DFT (LDA) predicts that Al5P4As (R3m) has an electron band mass of 0.31 m_0.